Simulation summary

- RbGdNb2O7 (space group P4/mmm, No. 123): PBE+U average volume per atom 15.7 Å^3/atom
- alpha-NaFeO2-type NaInO2: DFT-PBE average volume per atom 13.0 Å^3/atom
- Ti3Pd3GeSi2 (space group P-62m, No. 189): DFT-r2SCAN average volume per atom 15.1 Å^3/atom
- TiRuFe2O6 (space group R3, No. 146): DFT-PBEsol average volume per atom 10.1 Å^3/atom
- W4SiGe5 (space group Imm2, No. 44): DFT-PBE average volume per atom 20.9 Å^3/atom
- CoNiAl2 (space group P4/mmm, No. 123), at 8 GPa: DFT (LDA) average volume per atom 10.7 Å^3/atom
- PdNiGe2 (space group Pmn21, No. 31), +3.6% biaxial strain in the (001) plane: DFT-PBEsol average volume per atom 15.4 Å^3/atom
- HfZrO4 (space group P-4m2, No. 115): DFT-PBE average volume per atom 11.4 Å^3/atom